r2SCAN+SOC run on MoRu4Al3 [I4/mmm, no. 139], neutral Mo vacancy defect, cell size N_atoms = 32 (remark: doubtful) finished: density of states within about 0.4 eV of the Fermi energy = 0.616 states/eV per atom
DFT-HSE06 run on AuIn [P63/mmc, no. 194], Pb atom occupying an In lattice site, sublattice concentration 1/16 finished: density of states within about 0.4 eV of the Fermi energy = 0.331 states/eV per atom
DFT-HSE06 run on Ag2Cu3 [P42/m, no. 84] finished: density of states within about 0.4 eV of the Fermi energy = 0.236 states/eV per atom
HSE12s run on Y3ZrIr8 [Cm, no. 8] (remark: doubtful: the average over energy may be far from the value at the Fermi level itself, and can even change the other way) finished: density of states within about 0.4 eV of the Fermi energy = 0.537 states/eV per atom
DFT (LDA) run on Ti2MnIr2NiAl2 [P-4m2, no. 115], neutral Ir vacancy defect (site 1 of 2), cell size N_atoms = 32 finished: density of states within about 0.4 eV of the Fermi energy = 0.650 states/eV per atom
v2-sregTM run on AuAgIn [I4mm, no. 107], neutral Ag-on-Au antisite defect, cell size N_atoms = 27 finished: density of states within about 0.4 eV of the Fermi energy = 0.327 states/eV per atom
DFT-r2SCAN run on Ti [P6/mmm] finished: density of states within about 0.4 eV of the Fermi energy = 1.023 states/eV per atom
DFT (LDA) run on Sc6SnPbS [P3m1, no. 156] finished: density of states within about 0.4 eV of the Fermi energy = 1.163 states/eV per atom
DFT (LDA) run on NbWTi2O8 [Pmmm, no. 47], In atom occupying a Ti lattice site (site 1 of 2), sublattice concentration 1/6 finished: density of states within about 0.4 eV of the Fermi energy = 0.497 states/eV per atom
DFT-r2SCAN run on Ga5AlN3As3 [P3m1, no. 156], Si atom occupying a Ga lattice site (site 5 of 5), sublattice concentration 1/15 finished: density of states within about 0.4 eV of the Fermi energy = 0.092 states/eV per atom
DFT-PBEsol run on WMoGe2Si2 [Amm2, no. 38] finished: density of states within about 0.4 eV of the Fermi energy = 0.189 states/eV per atom
OFR2 run on SnPb2Se4 [Cm, no. 8] finished: density of states within about 0.4 eV of the Fermi energy = 0.291 states/eV per atom